Calculated properties

- Co2Pt2CuAl (P4mm, #99): EAM (force field) (remark: doubtful: it relaxed to a cell whose proportions differ from the given one's by over 8%) shear modulus (Hill average) 52.52 GPa, Young's modulus (Hill average) 141.1 GPa, elastic constant C11 236.7 GPa, elastic constant C12 87.78 GPa, elastic constant C13 129.8 GPa, elastic constant C33 184.4 GPa
- CsRb3O4 (C2, #5): PBEsol shear modulus (Hill average) 11.40 GPa, Young's modulus (Hill average) 30.44 GPa, highest zone-centre vibration of the computed cell 837.8 cm⁻¹, energy of mixing from CsO and RbO in the Cmce structure 3.192 meV/atom, Poisson's ratio (Hill average) 0.336, longitudinal speed of sound in a polycrystal 3.316 km/s
- Mg5S4Se (I4/mmm, #139): PBEsol shear modulus (Hill average) 52.43 GPa, Young's modulus (Hill average) 127.7 GPa, elastic constant C11 145.2 GPa, elastic constant C12 41.66 GPa, elastic constant C13 39.61 GPa
- AgMg2GaS4 (I-42m): PBEsol shear modulus (Hill average) 19.55 GPa, Young's modulus (Hill average) 53.21 GPa, elastic constant C11 81.13 GPa, elastic constant C12 58.16 GPa, elastic constant C13 55.52 GPa, elastic constant C33 74.92 GPa
- KTe (dipotassium ditelluride) (Pbam, #55): PET-OMAD-S (machine-learned potential) shear modulus (Hill average) 9.99 GPa, Young's modulus (Hill average) 25.06 GPa, Poisson's ratio (Hill average) 0.254, longitudinal speed of sound in a polycrystal 2.724 km/s, transverse speed of sound in a polycrystal 1.564 km/s, elastic Debye temperature 159.8 K
- Sc2InYN4 (Cmmm, #65): PET-OMAD-S+D3(BJ) (machine-learned potential) shear modulus (Hill average) 123.2 GPa, Young's modulus (Hill average) 305.0 GPa, Poisson's ratio (Hill average) 0.238, longitudinal speed of sound in a polycrystal 7.705 km/s, transverse speed of sound in a polycrystal 4.519 km/s, elastic Debye temperature 650.9 K
- In2Ga3PAs4 (R3m, #160): PET-MAD-S 1.6 (machine-learned potential) shear modulus (Hill average) 34.20 GPa, Young's modulus (Hill average) 86.42 GPa, elastic constant C11 110.7 GPa, elastic constant C12 37.99 GPa, elastic constant C13 31.19 GPa, elastic constant C33 126.4 GPa
- TaZr2CN2 (Imm2): PET-OMAD-S (machine-learned potential) shear modulus (Hill average) 139.9 GPa, Young's modulus (Hill average) 355.4 GPa, Poisson's ratio (Hill average) 0.270, longitudinal speed of sound in a polycrystal 6.781 km/s, transverse speed of sound in a polycrystal 3.804 km/s, elastic Debye temperature 557.6 K
- Cd6S5Se (P3m1, #156): PET-MAD-S 1.6 (machine-learned potential) shear modulus (Hill average) 14.67 GPa, Young's modulus (Hill average) 40.61 GPa, elastic constant C11 79.92 GPa, elastic constant C12 51.94 GPa, elastic constant C13 43.91 GPa, elastic constant C33 87.48 GPa
- Ga8PAs3Sb4 (R3m, #160): PET-MAD-S 1.6 (machine-learned potential) shear modulus (Hill average) 36.20 GPa, Young's modulus (Hill average) 89.74 GPa, elastic constant C11 109.8 GPa, elastic constant C12 33.50 GPa, elastic constant C13 26.83 GPa, elastic constant C33 123.4 GPa
- CaGa2SiN4 (I-42m, #121): SevenNet-l3i5 (machine-learned potential) shear modulus (Hill average) 66.92 GPa, Young's modulus (Hill average) 173.6 GPa, elastic constant C11 267.4 GPa, elastic constant C12 109.4 GPa, elastic constant C13 124.2 GPa, elastic constant C33 132.9 GPa
- Ti2Pb (P63/mmc, #194): PET-OMat-S (machine-learned potential) shear modulus (Hill average) 42.23 GPa, Young's modulus (Hill average) 111.1 GPa, elastic constant C11 160.8 GPa, elastic constant C12 106.2 GPa, elastic constant C13 33.10 GPa, elastic constant C33 235.2 GPa
- Zn6HgSe3Te4 (R3m, #160): MACE-MPA-0 (machine-learned potential) shear modulus (Hill average) 19.17 GPa, Young's modulus (Hill average) 50.50 GPa, elastic constant C11 75.47 GPa, elastic constant C12 32.85 GPa, elastic constant C13 27.69 GPa, elastic constant C33 87.62 GPa
- RbNaPtF6 (P312, #149): SevenNet-0 (machine-learned potential) shear modulus (Hill average) 8.12 GPa, Young's modulus (Hill average) 21.45 GPa, elastic constant C11 35.53 GPa, elastic constant C12 20.24 GPa, elastic constant C13 12.51 GPa, elastic constant C33 24.83 GPa
- Sr9PN5 (Cm, #8): PET-OMat-S (machine-learned potential) shear modulus (Hill average) 17.73 GPa, Young's modulus (Hill average) 46.23 GPa, highest zone-centre vibration of the computed cell 447.7 cm⁻¹, energy of mixing from Sr3N2 and Sr3P2 in the C2/m structure 21.12 meV/atom, Poisson's ratio (Hill average) 0.304, longitudinal speed of sound in a polycrystal 3.916 km/s
- BaIrTe (P-6m2, #187): PET-OMat-S (machine-learned potential) shear modulus (Hill average) 13.06 GPa, Young's modulus (Hill average) 36.72 GPa, elastic constant C11 103.6 GPa, elastic constant C12 94.98 GPa, elastic constant C13 33.42 GPa, elastic constant C33 83.14 GPa